DFT results

When CuCd2GaTe4 (I-42m, tetragonal) is calculated with an optimally tuned hybrid with spin-orbit coupling, the calculated band gap is 1.33 eV.
When CdZn7Sn8As16 (I-4) is calculated with HSEsol, the calculated band gap is 0.66 eV.
When Sr23MgSn4O32 (Cmmm, orthorhombic) is calculated with r²SCANh, the calculated band gap is 3.76 eV.
When CaPd2As (Pnma, orthorhombic) is calculated with r²SCAN, the calculated band gap is 0.00 eV.